Formula; Symmetry; Method; Average DOS within approximately ±0.2 eV of the Fermi level [states/eV per atom]
GeSiCSn; R3m, no. 160; rev-vdW-DF2; 0.194